Computed values

the reaction Ir(CH2CHCHCH2)(Cp)* → Ir(CH2CHCCH2)(Cp)* + H* on Ir(211) precovered with 1.6 (Cp) per nm², 1.82 nm² cell by harmonic transition-state theory on optB88-vdW//rev-vdW-DF2 (remark: the same calculation in rev-vdW-DF2 missed its lab check on clean surfaces' barriers; may be too fast, as any rise to the separated fragments isn't counted) → log₁₀ of the forward rate constant kf (s⁻¹) at 200 °C 3.8, log₁₀ of the forward rate constant kf (s⁻¹) at 300 °C 5.4, log₁₀ of the forward rate constant kf (s⁻¹) at 400 °C 6.5, log10(sr) at 300 °C, with sr the reactive sticking coefficient without blocking by the layer 0.0
surface step CHC(O)CHCC* + O* → CCCHC(C)O* + OH* on the (100) face of rhodium by harmonic transition-state theory on r²SCAN+rVV10//rev-vdW-DF2 (remark: the same calculation in rev-vdW-DF2 missed its lab check on barriers) → 200 °C forward rate constant per site at unit coverages, log10(k/s⁻¹) 3.4, 300 °C forward rate constant per site at unit coverages, log10(k/s⁻¹) 5.1, 400 °C forward rate constant per site at unit coverages, log10(k/s⁻¹) 6.4, log10 of the reverse rate constant in s⁻¹ at 300 °C, per site at unit coverages 4.5
elementary step SiCl(CH₃)₃* + * → SiCl(CH₃)₂* + CH₃* on Cu(111) by harmonic transition-state theory on optB88-vdW//rev-vdW-DF2 (remark: the same calculation in rev-vdW-DF2 missed its lab check on barriers; a lower path, on which other bonds change too, may exist; only an estimate, as no saddle converged) → log₁₀ of the forward rate constant kf (s⁻¹) at 200 °C -5.0, log₁₀ of the forward rate constant kf (s⁻¹) at 300 °C -2.2, log₁₀ of the forward rate constant kf (s⁻¹) at 400 °C -0.2, log10 of the reverse rate constant in s⁻¹ at 300 °C, per site at unit coverages 3.8, log10 of the reactive sticking probability at 300 °C -13.3
reaction MoCp(CO)2(NO)* → MoCp(CO)2* + NO* on Mo(110) precovered with 11.4 O per nm², A = 1.75 nm² by harmonic transition-state theory on optB88-vdW//rev-vdW-DF2 (remark: the same calculation in rev-vdW-DF2 missed its lab check on clean surfaces' barriers; the layer rearranges into a higher form than its reference, and a lower one may exist; the layer has a lower arrangement that the search missed; may be too fast, as any rise to the separated fragments isn't counted) → log₁₀ of the forward rate constant kf (s⁻¹) at 200 °C 4.1, log₁₀ of the forward rate constant kf (s⁻¹) at 300 °C 5.8, log₁₀ of the forward rate constant kf (s⁻¹) at 400 °C 7.0